Al$_2$Ga$_5$Ag in P1 by DFT (r2SCAN) → mean atoms-in-molecules (AIM) charge on Ag -0.37 e, mean atoms-in-molecules (AIM) charge on Ga -0.20 e, mean atoms-in-molecules (AIM) charge on Al 0.69 e